vanadium nitride (VN) [#187], vacancy-mediated platinum diffusion, substitutional on the N site, paired with a N vacancy, chemical potentials limited by the elemental phases or spontaneous vacancy formation, competing compounds neglected by PBEsol on r2SCAN geometries (remark: the same calculation in r2SCAN missed its lab check; may not be converged with the cell's size; an upper bound; diffusion in real samples may be far faster) -> diffusion activation energy at the equilibrium vacancy concentration under V-rich conditions 3.58 eV, diffusion activation energy at the equilibrium vacancy concentration under N-rich conditions 6.34 eV
α-cristobalite SiO2(101) with 4.9 single silanols per nm², band of the O-H stretch of weakly hydrogen-bonded OH bonded to Si (the lower in wavenumber of 2 such; one mode per cell) at the reacting site before the step O-H* + Si(nPr)Cl3 → O-Si(nPr)Cl2* + HCl, 1.6 nm² cell by DFT-PBEsol (remark: not checked against measurements) -> out-of-plane IR intensity per cell 15 km/mol
amorphous ternary oxide containing indium and gallium in a mole ratio of 1 to 2, Ga atom (bonded to 4 O; 3.25 Å from the defect) at an O vacancy holding one H (charge +1; as H on metal; the missing O was bonded to 3 Ga; nearest metals Ga at 1.9 Å, Ga at 2.3 Å, Ga at 2.7 Å, Ga at 2.9 Å and Ga at 2.9 Å) by LAK on r2SCAN geometries (remark: such values missed their lab check; a learned potential made the glass) -> quadrupole interaction constant C_Q of the ⁷¹Ga nucleus -17.2 MHz
amorphous ternary oxide containing indium and gallium in a mole ratio of 2 to 1, In atom (bonded to 4 O; to 5 O without the defect; 2.52 Å from the defect) at an O vacancy (charge +2; the missing O was bonded to 3 In and 1 Ga; nearest metals In at 2.3 Å, Ga at 2.4 Å, In at 2.5 Å, In at 3.2 Å and Ga at 3.5 Å) by HSE06 on r2SCAN geometries (remark: such values missed their lab check, which had only other elements; a learned potential made the glass) -> nuclear quadrupole interaction constant C_Q(¹¹⁵In) -197 MHz
SiH3N(CH3)2 on Mo3Si(110) with Si termination and an F precoverage of 14.8 per nm², A = 1.35 nm² by optB88-vdW//rev-vdW-DF2 (remark: the same calculation in rev-vdW-DF2 missed its lab check on clean surfaces; the surface itself rearranges; the layer rearranges into a lower form than its reference; an adsorbed state may be short-lived; it may split as it lands; may include a further rebuilding of the surface; it binds differently on the clean surface) -> change in E_ads with respect to the pristine surface (positive = less strongly bound) 1.35 eV
hydroxylated bixbyite Y2O3(111) substrate with 3.1 × 10¹⁴ bridging OH groups/cm², S atom (in C2H5S; bonded to C, and to 2 Y of the surface) of reacted EtSH (split into C2H5S (on Y) and H (on O)), surface coverage 0.52 nm⁻² by r2SCAN ΔSCF on r2SCAN+rVV10 geometries (remark: its lab check passed, but had no case like this; other products may be lower) -> S 2p3/2 BE (vs. E_vac of the adsorbate-free surface, one-point calibration to experiment) 165.30 eV
F-terminated Si(110) (one F per surface Si atom), etch step (*Si)(*SiF)2SiF + NH3(g) → (*Si)(*SiF)2Si(NH2) + HF(g) (NH3 replacing F), in-plane cell area of 1.25 nm² by r2SCAN+rVV10 (remark: not checked against measurements) -> E_ads = E(surface + reactant) − E(surface) − E(reactant) -0.74 eV, reaction energy ΔEr (free reactants → free products) 0.48 eV, ΔE (separated reactants → adsorbed products) 0.10 eV, energy required to desorb the volatile reaction product 0.38 eV
antipolar orthorhombic (Pbca) ZrO2 doped with 6.25 cat.% La, charge-compensated by oxygen vacancies on 1.56% of the O sites, film constrained in plane to the (001) net of the polar phase, biaxially strained by +2%, own lowest-energy orientation, alloy modeled by one Zr30La2O63 SQS by DFT-r2SCAN (remark: not checked against measurements) -> short lattice constant of the pseudocubic cell 4.999 Å, pseudocubic lattice parameter bpc, with apc ≤ bpc ≤ cpc 5.201 Å, longest pseudocubic lattice constant 5.423 Å
4H-silicon carbide, Be_Si-F_i complex, 4H polytype, charge 0, spin 1/2, on the hexagonal site of Si, about Cs symmetry, nucleus: Si with 4 C at 1.84 to 1.89 Å, 1.84 Å from the atom with the most spin by DFT-HSE06 (remark: the isotropic part lacks core polarization) -> Fermi-contact hyperfine coupling a for silicon-29 28.9 MHz, A_dip(²⁹Si) (A∥ = A_iso + 2A_dip) 1.03 MHz
an extra Au atom in amorphous Al2O3, charge +1, mean over cells by r2SCAN+rVV10 on r2SCAN geometries (remark: not checked against measurements; a learned potential made the glass; a lower path may be missing) -> energy barrier to migrate 10 Å from the most stable site 3.29 eV
amorphous ternary oxide containing indium and zinc in a mole ratio of 2 to 1, O atom (bonded to 3 In and 1 Zn at 1.96 to 2.30 Å), sample 5, generated by quenching, no defect introduced by r2SCAN with semicore states (remark: such values missed their lab check; a learned potential made the glass; the sign means little, as η is near 1) -> ¹⁷O C_Q 1.71 MHz
the reaction Al(CH3)2Cl* → Al(CH3)2* + Cl* on Al/Ir-terminated IrAl(110) precovered with 15.6 Ir per nm², 1.02 nm² cell by harmonic transition-state theory on rev-vdW-DF2 (remark: this method missed its lab check on clean surfaces' barriers; the barrier may be far too high, as the path may not begin at the reactant's lowest pose; may be too fast, as any rise to the separated fragments isn't counted) -> log10 γ at 300 °C, γ = reaction probability per gas-surface collision 0.0
amorphous 3:2:1 indium-gallium-zinc oxide, Ga atom (neighbours O at 1.83, 1.88 and 1.89 Å; H at 1.64 Å; nearest metal In at 3.08 Å; 1.64 Å from the defect) at an O vacancy holding two H (charge +2; as one H on metal and a hydroxyl; the missing O was bonded to 2 In and 2 Ga; nearest metals Ga at 1.7 Å, In at 2.3 Å, In at 2.4 Å, Ga at 2.6 Å and In at 3.5 Å) by DFT-r2SCAN (remark: not checked against measurements; a learned potential made the glass; without the cell's charged background, about 0.2 eV higher per unit of positive charge; with the core hole its sign may differ) -> initial-state Ga 1s core-level shift (CLS) from the mean Ga binding energy in the defect-free film 0.49 eV, initial-state gallium 1s core-electron binding energy minus that of the same atom without the defect 0.24 eV
β-phase Si3N4 (0001) surface functionalized with chlorine at 6.0 atoms/nm² and NH at 6.0 groups/nm², etch step (*N)2(*NH)SiCl + HF(g) + HF(g) → (*N)2SiClF + *NH2 + HF(g) (HF breaking the Si-N back bond (to *NH), with a second HF as the proton's relay), in-plane cell area of 1.50 nm² by HSE06-D3(BJ)//r2SCAN+rVV10 (remark: one edge is a state of the slab's back) -> theoretical energy gap Eg of the thin slab with its surface states prior to the reaction 4.97 eV, slab HOMO energy vs. vacuum before the reaction step -7.07 eV, pre-reaction lowest unoccupied energy level of the slab with respect to vacuum -2.10 eV
Ru(dmpd) adsorbed on Ru(10-15) precovered with 13.3 O per nm², 1.35 nm² cell, dmpd: 2,4-dimethylpentadienyl by optB88-vdW//rev-vdW-DF2 (remark: the same calculation in rev-vdW-DF2 missed its lab check on clean surfaces; the search may have missed a lower arrangement of the layer; it binds differently on the clean surface) -> change in E_ads with respect to the pristine surface (positive = less strongly bound) 1.69 eV
W2C [P-31m], Pd migration by the vacancy mechanism, on W's site, paired with a vacancy of W by DFT-r2SCAN (remark: not checked against measurements; activation energies built on it missed their lab check) -> Em along [001] 3.03 eV, upper bound on the barrier to 3D long-range migration, Em 3.20 eV, energy of the highest solute–vacancy exchange transition state above the lowest-energy solute–vacancy pair 1.32 eV
polar orthorhombic (Pca21) HfO2 with Ba on 3.12% of the cation sites and W on 3.12% of the cation sites, stress-free, one quasi-random Hf30BaWO64 cell, single domain, axis 1 the long one and 3 along the polarization as counted from fluorite by r2SCAN+rVV10 (remark: not checked against measurements) -> d33 -2.7 pm/V, d31 -5.6 pm/V, d32 -1.1 pm/V, d15 -3.3 pm/V, d24 7.7 pm/V, effective piezoelectric coefficient d33,f of a clamped film along c -4.60 pm/V
IGZO (InGaZnO4) [#10], Sn_Ga-Zn_Ga complex, Ga and Zn ordered in rows, charge +1, spin 1/2, about C1 symmetry, nucleus: Sn with 5 O at 1.97 to 2.06 Å, part of the defect, 4.03 Å from the atom with the most spin by PBEsol on HSE06 geometries (remark: the isotropic part lacks core polarization) -> isotropic ¹¹⁹Sn hyperfine coupling constant A_iso 18.3 MHz, A_dip(¹¹⁹Sn) (A∥ = A_iso + 2A_dip) -0.16 MHz
tungsten diffusing along a symmetric Σ3 (111)[1-10] tilt boundary in FCC rhodium by DFT-PBEsol (remark: the same calculation in r2SCAN missed its lab check) -> energy penalty for substitutional occupancy by W relative to its most stable state there 0.00 eV, energy difference between the substitutional W–vacancy pair on Rh sites and the most stable state of W there 1.69 eV
gas-phase proton-transfer reaction B(CH3)3 + CH3OH → B(CH3)2(OCH3) + CH4 by transition-state theory with Eckart tunneling on CCSD(T)//ωB97X-D3(BJ) (remark: the same calculation in ωB97M-V missed its lab check on rates) -> log10 k at 100 °C (high-pressure limit, k in cm³ molecule⁻¹ s⁻¹) -26.1, log10 k at 200 °C (high-pressure limit, k in cm³ molecule⁻¹ s⁻¹) -23.7, log10 k at 300 °C (high-pressure limit, k in cm³ molecule⁻¹ s⁻¹) -22.1, log10 k at 400 °C (high-pressure limit, k in cm³ molecule⁻¹ s⁻¹) -20.9
α-quartz GeO2 [P3121], N on O's site next to Y on Ge's site, charge +1, spin 1/2, about C1 symmetry, nucleus: Y with 5 O at 2.05 to 2.81 Å and 1 N at 2.37 Å, part of the defect, 2.37 Å from the atom with the most spin by DFT-HSE06 (remark: a lower, rearranged state exists; the isotropic part lacks core polarization) -> ⁸⁹Y HFC principal value (smallest in magnitude) 5.14 MHz, intermediate-magnitude principal value of the ⁸⁹Y hyperfine tensor 7.17 MHz, largest-magnitude principal component of A(⁸⁹Y) 8.05 MHz
anatase titanium dioxide [#141], Al_Ti-H_i complex, charge +1, spin 1/2, about Cs symmetry, nucleus: Ti with 6 O at 1.85 to 2.08 Å, 2.08 Å from the atom with the most spin by DFT-HSE06 (remark: a lower, rearranged state exists) -> smallest-magnitude principal value of the ⁴⁷Ti hyperfine tensor 2.80 MHz, intermediate-magnitude principal value of the ⁴⁷Ti hyperfine tensor 3.31 MHz, ⁴⁷Ti hyperfine matrix eigenvalue with the largest absolute value 3.48 MHz, core spin-polarisation contribution to the ⁴⁷Ti Fermi contact term -1.13 MHz
free-standing 4-cation-layer (0001) slab of hexagonal P-3m1 La2O3, (2×2) cell, 1 × (O replaced by 2 F) on each face per 53 Å² cell, indexed on a 3.9 × 3.9 × 6.1 Å cell by one-shot HSE06 on r2SCAN+rVV10 orbitals and geometries (remark: not checked against measurements; it may have no barrier to the lower form; only metastable; the k-mesh can miss a band edge) -> electron affinity (EA) from the bulk conduction band minimum, higher-vacuum-level face 0.97 eV, electron affinity from the bulk CBM at the surface with the lower vacuum level 0.90 eV
Si(OEt)4 adsorbed on θ-TaN(0001), with a full layer of NH in the places of the next N, non-dissociative adsorption, θ = 1.12 nm⁻² by rev-vdW-DF2 (remark: not checked against measurements; an idealized termination) -> binding energy to the surface (negative if bound) -0.81 eV
wurtzite zinc oxide [#186], Na_Zn-S_O complex, charge 0, spin 1/2, about C3v symmetry, nucleus: S with 3 Zn at 2.28 Å and 1 Na at 2.60 Å, part of the defect and with the most spin by DFT-HSE06 (remark: this charge is never the stable one; the isotropic part lacks core polarization) -> ³³S HFC tensor principal component (smallest in magnitude) -52.9 MHz, ³³S HFC tensor principal component (intermediate in magnitude) -52.9 MHz, sulfur-33 hyperfine interaction principal value of greatest magnitude 144 MHz
HBr adsorbed on diamond(111), with one H on each top C atom, coverage 1.14 per nm², intact by r2SCAN+rVV10 -> distortion energy of the surface on adsorption 0.00 eV, deformation energy of the adsorbate 0.00 eV, E_int between the deformed adsorbate and surface -0.16 eV, dispersion component of the adsorption energy from the nonlocal correlation functional -0.11 eV, change in zero-point energy upon adsorption 0.01 eV, highest normal-mode wavenumber of the adsorbate in the harmonic approximation 2546 1/cm
monolayer WSe2, one impact of a neutral 35 eV Ar atom, normal incidence, on a line 0.51 Å from Se at the top and 1.48 Å from W 1.7 Å below the top, slab at 0 K, depth measured down from the highest host atom, negative above it by r2SCAN molecular dynamics (remark: one trajectory, not a mean) -> increase in potential energy at t = 45.1 fs 18.18 eV, increase in potential energy at t = 55.9 fs 12.82 eV, increase in potential energy at t = 66.1 fs 10.36 eV, increase in potential energy at t = 75.8 fs 10.65 eV, increase in potential energy at t = 85.5 fs 11.71 eV, increase in potential energy at t = 126.8 fs 18.19 eV
Dy2O3 [Ia-3], Mg on Dy's site, on the 8a site with 6 O neighbours at a mean 2.28 Å by DFT-r2SCAN -> number of unpaired spins in the +3 charge state (4f electrons not counted) 0.0
diplatinum silicide (Pt2Si) [#139], unsupported nanowire of diameter 0.63 nm with its axis along [001], made, 12-atom Pt8Si4 repeat unit by RPBE on rescaled r2SCAN geometries (remark: not checked against measurements) -> energy per atom relative to the bulk crystal at 0 K 0.923 eV atom⁻¹, energy relative to bulk, normalised to the nominal surface area (T = 0 K) 1.47 J m⁻²
w-aluminum nitride, Y_Al-Zn_Al complex, most stable geometry for each charge state by DFT-HSE06 (remark: its two charges lie on unlike sites or axes; a charge isn't stable at this strain; not checked against measurements) -> (+1/0) charge transition level above the VBM at +2% biaxial strain in the (001) plane -0.042 eV
germanium (Ge) [#227], Ag_i at the 30° Shockley partial, Burgers vector 1/6⟨112⟩, line along ⟨110⟩, glide plane (111), core structure: glide set, with its core atoms paired along the line, one defect per 16.1 Å of line by DFT-r2SCAN -> distance between Ag and its closest neighboring atom at the core, charge +1 2.78 Å, Löwdin Q(Ag), core site, charge state +1 0.70 e, distance r from the core center, most stable site, charge state +1 1.0 Å, excess Voronoi volume of its most stable site in the clean dislocation core, for charge state +1 3.9 %
gas-phase proton-transfer reaction ScBr3 + H2O2 → Sc(OOH)Br2 + HBr by ωB97X-D3(BJ) -> entropy change of the reaction at 298 K and 1 bar -6.6 J/(mol K), reaction zero-point energy change ΔE_ZPE -9.7 kJ/mol